{"compound": "NaTl₃Cu₄Te₂O₁₂", "space_group": "C2/m, No. 12", "method": "r2SCAN meta-GGA", "remark": "not the ground state", "lattice parameter a [Å]": 12.99, "lattice constant b [Å]": 9.371, "c lattice constant [Å]": 5.239}
{"compound": "InGa₄P₃As₂", "space_group": "I4̄m2, No. 119", "system": "point defect Se_As, substituted fraction x = 1/6", "method": "WC", "remark": "doubtful: it includes the strain energy of another functional's geometry", "substitutional energy [eV]": 0.32}
{"compound": "Zr₂TiSe₃Te₃", "space_group": "Cm, No. 8", "system": "2D slab, 2-layer-thick film", "method": "MS0", "DOS within ~0.2 eV of E_F [states/eV per atom]": 0.192}
{"compound": "La-Co-In compound LaCoIn₅", "space_group": "P4/mmm, No. 123", "system": "point defect Sr_La, substituted fraction x = 1/4", "method": "vdW-DF-cx", "remark": "doubtful: it includes the strain energy of another functional's geometry", "substitutional energy [eV]": 0.54}
{"compound": "Zr2IrZn", "space_group": "P21/m", "system": "(100) surface, 10.1 Å film", "method": "DFT-LDA", "DOS within ~0.2 eV of E_F [states/eV per atom]": 0.805}
{"compound": "C₃N₂H₄I", "space_group": "C2/m, No. 12", "system": "2D slab, 2-layer-thick film", "method": "rVV10", "valence band maximum below the vacuum level [eV]": 5.56}
{"compound": "Nb₂Mo₂O₁₁ (niobium molybdenum oxide)", "space_group": "R3̄m, No. 166", "system": "2D slab, 2-layer-thick film", "method": "HSE06+D3", "valence band maximum below the vacuum level [eV]": 9.84}
{"compound": "InGa3Sb4", "space_group": "Pmm2", "method": "r2SCAN meta-GGA", "computed HOMO-LUMO gap [eV]": 0.177}